First-principles data

Compound & Symmetry & System & Functional & Remark & Result \\
\hline
boron arsenide & F-43m & cleavage along the (110) plane, cut between atomic planes 1.69 Å apart, with B and As outermost on both sides & r2SCAN & on a k-mesh that may miss the band edges & calculated band-gap energy at an unrelaxed cleavage opening of 1.4 Å 0.15 eV; calculated band-gap energy at an unrelaxed cleavage opening of 1.9 Å 0.12 eV; calculated band-gap energy at an unrelaxed cleavage opening of 2.6 Å 0.10 eV; calculated band-gap energy at an unrelaxed cleavage opening of 3.6 Å 0.09 eV \\
aluminum nitride & P6_3mc & brittle cleavage along a (10-10) sheet of Ge solutes occupying Al lattice sites, wurtzite structure, 1.62 Ge per nm² or 1 per 4 primitive cells of the plane, neutral cell, cut between atomic planes 1.79 Å apart, with Al and N outermost on both sides & r2SCAN & on a k-mesh that may miss the band edges & calculated band-gap energy at an unrelaxed cleavage opening of 0.25 Å 0.72 eV; calculated band-gap energy at an unrelaxed cleavage opening of 0.45 Å 0.82 eV; calculated band-gap energy at an unrelaxed cleavage opening of 0.65 Å 0.88 eV; calculated band-gap energy at an unrelaxed cleavage opening of 0.9 Å 0.92 eV; calculated band-gap energy at an unrelaxed cleavage opening of 1.4 Å 0.92 eV; calculated band-gap energy at an unrelaxed cleavage opening of 2.2 Å 0.93 eV \\
indium arsenide & F-43m & in shear on (111) along [1-10], other stresses relaxed & HSE06 on r2SCAN geometries & on a coarse k-mesh that may miss the band edges & energy gap Eg at the strain of maximum r2SCAN stress 0.07 eV \\
germanium & Fd-3m & brittle cleavage along a (100) sheet of Si solutes occupying Ge lattice sites, 1.55 Si per nm² or 1 per 4 primitive cells of the plane, neutral cell, cut between atomic planes 1.42 Å apart & r2SCAN & on a k-mesh that may miss the band edges & calculated band-gap energy at an unrelaxed cleavage opening of 2.2 Å 0.00 eV \\